According to r²SCAN+rVV10, Si-doped monoclinic HfO2 (space group P21/c), 6.25% of cation sites, with the dopants filling adjacent cation planes one after another normal to the b axis of the polar phase (stress-free, Hf30Si2O64 cell) has an average clamped static dielectric constant of 17.0, a lowest principal static dielectric constant at constant strain of 14.2, an intermediate principal value of the clamped static dielectric tensor of 17.2 and a highest principal static k value at fixed strain of 19.5.
According to LDA, tetragonal (P42/nmc) HfO2 with Al on 12.5% of the cation sites and compensating vacancies on 3.12% of the O sites, with the dopants clustered on neighbouring sites (stress-free, Hf28Al4O62 cell) (remark: the same calculation in r2SCAN+rVV10 missed its lab check; the tetragonal cell is distorted, and is tetragonal only on average) has an average clamped static dielectric constant of 31.3, a lowest principal static dielectric constant at constant strain of 18.3, an intermediate principal value of the clamped static dielectric tensor of 28.0 and a highest principal static k value at fixed strain of 47.4.
According to GGA-PBEsol, perovskite GdScO3 ((001) film at +1% biaxial strain, space group P21/m, pseudocubic axes a ≤ b, single domain at 0 K and fixed strain) (remark: not checked against measurements) has a directionally averaged static relative permittivity ε_r of 26.6, an out-of-plane static dielectric constant of 23.3, a total (electronic + ionic) dielectric constant along a of 26.3, a static relative permittivity along the b axis of 30.3 and an ε_c(0) of 23.2.
According to LDA, TiO2 in its rutile form ((101) film clamped to the lattice of RuO2, space group P21/c, the ideal rutile cell's axes, single domain at 0 K and fixed strain) (remark: the same calculation in r2SCAN+rVV10 missed its lab check; functionals disagree over twofold along one direction; undoped rutile TiO2 comes out much too soft) has a directionally averaged static relative permittivity ε_r of 183, an out-of-plane static dielectric constant of 253, a total (electronic + ionic) dielectric constant along a of 192, a static relative permittivity along the b axis of 125 and an ε_c(0) of 232.